Simulation summary

In3Al7Sb10 (space group Cm), (0 1 0) surface by r2SCAN+rVV10 → ionization energy 5.09 eV